First-principles data

At the transition-state theory on ωB97M-V//r2SCAN+rVV10 level, the reaction HfCl4 → HfCl3* + Cl* (opening one of the surface's Si-O bonds) on α-cristobalite SiO2(101) slab with 4.9 Si-H terminations per nm² of surface (1.63 nm² cell, gas at 10 Pa) (remark: r2SCAN+rVV10 missed its lab check on sticking probabilities; with estimated vibrations) shows a lg(k/s⁻¹) for the reaction starting from the adsorbed state, 250 °C of -2.3. According to PBEsol at r2SCAN's lattice, the H interstitial adjacent to the H interstitial in beta-gallium oxide (charge 0, Cs symmetry) (remark: the structure may be metastable in r2SCAN) has a H–H bond length at the defect of 0.764 Å. According to HSE06 on r2SCAN geometries, a Zn atom (bonded to 4 O at 1.91 to 2.03 Å) in amorphous phase of In-Ga-Zn-O with 1:1:2 cation stoichiometry (defect-free, quenched sample 3) (remark: such values missed their lab check; a learned potential made the glass) has a ⁶⁷Zn quadrupolar coupling constant C_Q of 15.5 MHz. At the PBEsol + defect scattering theory level, interstitial O in Al2Y (Fd-3m) (remark: not checked against measurements) shows a dρ_0/dc (c → 0) of 32.0 μΩ cm per at.%. According to ωB97M-V//ωB97X-D3(BJ), gaseous EtCp (name: ethylcyclopentadienyl radical) has an energy change of the anion on relaxation from the neutral geometry of -0.23 eV. According to rev-vdW-DF2, the reaction SiHCl* → SiH* + Cl* on Cu(111) has a length of the breaking Si-Cl bond in the transition state of 2.67 Å, a ν_imag of the transition state (magnitude, slab frozen) of 104 1/cm, a net Bader charge of the adsorbate at the transition state of -0.12 e and a ZPVE correction to the forward barrier height of -0.03 eV. According to PBE0-D3(BJ), gaseous AlBr3(py) (py: pyridine) has a coordination bond length Al-Br, central atom to ligand of 2.277 Å, a coordination bond length Al-N, central atom to ligand of 1.984 Å, an intrinsic atomic orbital partial charge on the central aluminum of 0.79 e and a Bader partial charge on the Al centre of 2.38 e. At the HSE06 on r2SCAN geometries level, 3C-SiC (space group F-43m) doped with 3.0×10²¹ cm⁻³ B occupying 6.25% of the C sites (periodic array of neutral dopants, at the undoped r2SCAN lattice, no spin-orbit coupling) (remark: this method missed its lab check) shows a calculated shift in band-gap energy when the undoped host is given as many holes, balanced by a uniform negative background charge of -0.011 eV, a conductivity effective mass of the undoped host with an equal hole concentration in jellium of 0.692 m₀ and an unscreened free-carrier plasma energy of the dopant-free host under p-type jellium doping to the same carrier concentration of 2.46 eV. At the ωB97M-V//ωB97X-D3(BJ) level, gaseous AsClBr2 (name: dibromochloroarsine) (remark: not checked against measurements) shows an adiabatic IE of 9.94 eV, an electron affinity (vertical) of 0.49 eV, an adiabatic electron affinity (EA_a) of 1.98 eV and a vertical electron detachment energy of the anion of 4.01 eV. According to optB88-vdW//rev-vdW-DF2, the reaction Ru(acac)* + H* → Ru* + Hacac* on Al-terminated RuAl(100) (Hacac: acetylacetone (enol), acac: acetylacetonate) (remark: this method puts whole depositions too far uphill) has a ΔEr (each adsorbed species calculated separately) of 0.45 eV. According to DFT-LDA, SrTiO3 (perovskite, 4 f.u. cell, 1 Zr in place of Ti) ((111) film at +2% biaxial strain, space group P1, pseudocubic axes a ≤ b ≤ c) (remark: not checked against measurements; for one orientation of the dopants; the cell is polar, so this may be a frozen ferroelectric's response; omits the quantum motion that keeps real SrTiO3 non-polar; includes local shifts around the defects) has a point-charge polarization with formal ionic charges of 14.2 μC/cm2. According to DD-PBE0 on HSE06 geometries, a vacancy of Al in θ-Al2O3 (C2/m) (charge +2, spin 3/2, on the Al site with 4 O at a mean 1.77 Å, about C1 symmetry, nucleus: O with 3 Al at 1.76 to 1.84 Å, 7.68 Å from the atom with the most spin) (remark: a lower, rearranged state exists; the state is in doubt; the ground state is unsure) has an isotropic hyperfine parameter a for ¹⁷O of -2.44 MHz, a uniaxial hyperfine constant b of the oxygen-17 nucleus (A∥ = a + 2b) of -1.53 MHz, a nuclear quadrupole coupling constant of ¹⁷O of 4.09 MHz and a Voronoi atomic spin population ρ of 0.022 electrons. At the rev-vdW-DF2 level, A15 Mo3Al (Pm-3n, cubic) shows an E_form of -0.2 eV atom⁻¹. According to DFT (PBEsol), F at the symmetric Σ5 (210)[001] tilt GB in Mo (bcc) (1.13 solute atoms per nm²) (remark: the same calculation in r2SCAN missed its lab check) has an energy change on moving the solute from its most stable bulk Mo site to the most stable segregation site (negative if bound) of -2.51 eV. At the harmonic transition-state theory on RPBE//rev-vdW-DF2 level, Al(CH2CHCH2)Cl2* → Al(CH2CHCH2)Cl* + Cl* on Al/Ni-terminated NiAl(110) shows a 200 °C forward rate constant, log10(k/s⁻¹) of 9.8, a 300 °C forward rate constant, log10(k/s⁻¹) of 10.4, a 400 °C forward rate constant, log10(k/s⁻¹) of 10.9, a common logarithm of the rate constant of the back reaction in s⁻¹ per site, at 300 °C and unit coverages of 13.0 and a log10 of the reactive sticking probability at 300 °C of -3.2. At the CCSD(T)//PBE0-D3(BJ) level, the gas-phase reaction ZrMeCl3 → ZrMeCl2 + Cl (remark: not checked against measurements) shows a bond dissociation enthalpy at 298 K of 493.6 kJ/mol.